- indium monoantimonide, Vac_Sb (q = 0), supercell size: 32 atoms: DFT (LDA) avg. 1NN radial relaxation around the defect (+ outward, − inward) -0.547 Å, largest displacement magnitude among host-lattice atoms 0.547 Å
- SiGe3S4Se4 (P1), Vac_Ge (q = 0) (site 2 of 3), supercell size: 36 atoms: DFT (LDA) avg. 1NN radial relaxation around the defect (+ outward, − inward) -0.550 Å, largest displacement magnitude among host-lattice atoms 1.948 Å
- NbMoS2Se2 (P-6m2), Mo_Se (q = 0), supercell size: 24 atoms: rev-vdW-DF2 avg. 1NN radial relaxation around the defect (+ outward, − inward) -0.191 Å, largest displacement magnitude among host-lattice atoms 0.233 Å
- WMoSTe3 (P3m1), Vac_S (q = 0), 24-atom supercell, +2.4% in-plane biaxial strain, (0001)-oriented in the ordered crystal's frame: rev-vdW-DF2 avg. 1NN radial relaxation around the defect (+ outward, − inward) 0.053 Å, largest displacement magnitude among host-lattice atoms 0.157 Å
- CdZnTe2 (P-4m2), Vac_Cd (q = 0), supercell size: 32 atoms: DFT-PBEsol avg. 1NN radial relaxation around the defect (+ outward, − inward) -0.290 Å, largest displacement magnitude among host-lattice atoms 0.297 Å
- Pb4SnS5 (Immm), Vac_Pb (q = 0) (site 2 of 2), supercell size: 30 atoms: DFT (r2SCAN) avg. 1NN radial relaxation around the defect (+ outward, − inward) 0.090 Å, largest displacement magnitude among host-lattice atoms 0.351 Å
- NbWMo (P3m1), Nb_W (q = 0), supercell size: 27 atoms: DFT-PBEsol avg. 1NN radial relaxation around the defect (+ outward, − inward) 0.016 Å, largest displacement magnitude among host-lattice atoms 0.019 Å
- RuCuAl (Fmmm), neutral Ru-on-Al antisite, 24-atom cell: DFT-PBE avg. 1NN radial relaxation around the defect (+ outward, − inward) 0.092 Å, largest displacement magnitude among host-lattice atoms 0.693 Å
- Ti2Pt2GeSi (R3m), Ge_Ti (q = 0) (site 1 of 2), supercell size: 24 atoms: DFT (r2SCAN) avg. 1NN radial relaxation around the defect (+ outward, − inward) -0.018 Å, largest displacement magnitude among host-lattice atoms 0.037 Å
- Ge5Si3 (P3m1), Ge_Si (q = 0) (site 2 of 3), supercell size: 32 atoms: DFT-PBEsol avg. 1NN radial relaxation around the defect (+ outward, − inward) 0.034 Å, largest displacement magnitude among host-lattice atoms 0.043 Å
- defect chalcopyrite HgGa2Se4 (I-4), neutral Se-on-Hg antisite, 35-atom cell: DFT-PBEsol avg. 1NN radial relaxation around the defect (+ outward, − inward) 0.044 Å, largest displacement magnitude among host-lattice atoms 0.188 Å
- Fe2Ni (I4/mmm), Vac_Ni (q = 0), biaxially strained by -0.5% in the (001) plane, cell of 27 atoms: DFT (LDA) avg. 1NN radial relaxation around the defect (+ outward, − inward) -0.029 Å, largest displacement magnitude among host-lattice atoms 0.032 Å
- Sn2S2SeTe (P3m1), Vac_Se (q = 0), supercell size: 24 atoms: PBE+D3(BJ) avg. 1NN radial relaxation around the defect (+ outward, − inward) 0.012 Å, largest displacement magnitude among host-lattice atoms 0.592 Å
- Pt7PdGeSi7 (Pm), Vac_Si (q = 0) (site 4 of 7), supercell size: 32 atoms: DFT-PBEsol avg. 1NN radial relaxation around the defect (+ outward, − inward) 0.005 Å, largest displacement magnitude among host-lattice atoms 0.107 Å
- Pb5S4Se (C2/m), Vac_S (q = 0) (site 2 of 2), supercell size: 30 atoms: DFT-PBEsol avg. 1NN radial relaxation around the defect (+ outward, − inward) -0.069 Å, largest displacement magnitude among host-lattice atoms 0.090 Å
- Na2MnCl4 (Pbam), neutral Mn vacancy, 28-atom cell: DFT-PBEsol avg. 1NN radial relaxation around the defect (+ outward, − inward) 0.165 Å, largest displacement magnitude among host-lattice atoms 0.316 Å